Calculated properties

crystal, space group, case, theory, remark, result
D019 Ti3Sn, P63/mmc, -, HISS, -, calculated band gap 0.00 eV
Na6MgSn2, C2/m, "(010) surface, 10.9 Å film", r²SCAN+SOC, -, D(E) averaged from about 0.2 eV below to about 0.2 eV above EF 0.170 states/eV per atom
Ti4Co7Ge6, "Im-3m, No. 229", "vanadium at the Ge position, 1-in-12 replacement", HSE12s, -, D(E) averaged from about 0.4 eV below to about 0.4 eV above EF 0.318 states/eV per atom
Mo8P5, Pm, "C substituting for P (site 3 of 5), 1 in 10", PBEsol, -, substitution energy 2.07 eV
Cs2Li3GaO4, "Ibam, No. 72", "neutral Li vacancy defect (Vac(Li)) (site 1 of 2), supercell size: 40 atoms", PBEsol, -, total spin moment ms of the cell 1 μB; largest single-site spin moment (m_max) 0.090 μB
Ca2AsH, "P4/nmm, No. 129", -, r²SCAN+D3(BJ), -, electron effective mass m* 0.58 m_e
Rh5Zn4Si, P4/mmm, "(110) surface, 8.3 Å film", rev-vdW-DF2, doubtful: it includes the strain energy of another functional's geometry, surface energy γ 1.88 J m-2
V4Ni2P3, Amm2, -, HISS, -, D(E) averaged from about 0.2 eV below to about 0.2 eV above EF 0.392 states/eV per atom
MgCd2STe2, "Cm, No. 8", "(010) face, 11.0 Å thick", PBEsol, -, ionization potential 5.67 eV
SrNi2Si2, "I4/mmm, No. 139", "neutral Ni vacancy defect (Vac(Ni)), 25 atoms per supercell, pure elements as reference", SevenNet-0 (machine-learned potential), -, defect formation enthalpy ΔHf 1.12 eV
Fe3Ni4, "Immm, No. 71", "(001) face, 8.7 Å thick", r2SCAN, -, D(E) averaged from about 0.2 eV below to about 0.2 eV above EF 0.821 states/eV per atom; spin polarization P close to the Fermi level -67.67 %; largest single-site spin moment (m_max) 3.026 μB
Rb2VCl3F, "Immm, No. 71", "(100) face, 10.5 Å thick", r2SCAN, not the ground state, ionization potential 2.78 eV
In4GaPSb4, "Cm, No. 8", -, r²SCAN+D3(BJ), -, average volume per atom 31.3 Å³/atom
ZrTiTa12W2, "Fm-3, No. 202", -, PET-MAD-S 1.6 (machine-learned potential), -, average volume per atom 18.2 Å³/atom
Sc2VInN, "P4/mmm, No. 123", -, PBEsol+DMFT, -, largest screened d-shell local moment in the paramagnetic phase 1.427 μB; largest instantaneous d-shell magnetic moment 2.268 μB
W3MoS5Te3, Pm, "N substituting for S (site 4 of 5), 1 in 10", r²SCAN+D3(BJ)-ATM, -, substitution energy 1.30 eV